Calculated properties

r2SCAN+rVV10 run on GaSe monolayer on a polar CuBiP2Se6 monolayer, √3×√3 on 1×1 cells, rotated by 30°, the polar layer strained to fit, as the polar layer's dipole switches from away from GaSe to toward it (remark: not checked against measurements) finished: change in energy = -0.40 meV/Å², change in the electrostatic potential step (vacuum above minus below) = 0.565 V, change in the mean electrostatic potential at GaSe's atoms relative to the polar layer's = 0.270 V
HSE06-D3(BJ) on r2SCAN+rVV10 geometries run on GaS monolayer on a polar CuGaP2Se6 monolayer, √3×√3 on 1×1 cells, rotated by 30°, the polar layer strained to fit, as the polar layer's dipole switches from away from GaS to toward it (remark: not checked against measurements; probably too large, from the D3 term) finished: change in energy = -2.37 meV/Å²